Simulation summary

* NbFeO4 [Cmmm], ↑↓↑↓ spin stacking of (110) planes: DFT-PBEsol mass per unit volume 5.370 g/cm3, average distance from each atom to its closest neighbor 1.979 angstrom
* Sn2Cu5Ag [Pm], (010) biaxial strain, ε = -2%: DFT-PBEsol (remark: doubtful) density of states N(E) averaged over approximately E_F ± 0.2 eV 0.266 states/eV per atom
* FeBiSc2O6 [Cm], (001) biaxial strain, ε = +2%: DFT-PBEsol net magnetic moment μ 0.50 μB per atom
* NbLi3S4 [P-43m], +2.25% biaxial strain in (001), no Poisson relaxation: PET-OMat-S (machine-learned potential) ΔE vs. the undeformed cell 2.673 meV atom⁻¹, average in-plane stress (tensile positive) 0.636 GPa
* stishovite (SiO2) [P42/mnm]: DFT-PBE energy per atom referenced to the C2/c structure 192.0 meV atom⁻¹
* ordered Sc0.125In0.875N [C2/m], -2% uniaxial deformation along [001]: PET-OMat-S (machine-learned potential) ΔE vs. the undeformed cell 3.838 meV atom⁻¹, longitudinal stress in uniaxial tension (+) or compression (−) -4.923 GPa
* Cu2Na [Fd-3m], lattice parameters set to NaAg2 values: WC density of states N(E) averaged over approximately E_F ± 0.2 eV 0.354 states/eV per atom
* Ge2Sb2Se5 [Cm]: PET-MAD-S 1.6 (machine-learned potential) formation energy from the elements -0.18 eV atom⁻¹
* Cd4S2TeSe [Amm2]: Stillinger-Weber (force field) atomic volume 27.7 A^3/atom
* Mo4NbTaP6 [Cm], (100) biaxial strain, ε = -1.5%: DFT-PBE calculated electronic band gap 0.00 eV
* ScCu2 [I4/mmm], at 5 GPa: PET-OMat-S (machine-learned potential) atomic volume 14.5 A^3/atom
* ZnCdGaAl3O8 [R3m], -1.5% biaxial strain in the (0001) plane: HSE06@PBE calculated electronic band gap 4.61 eV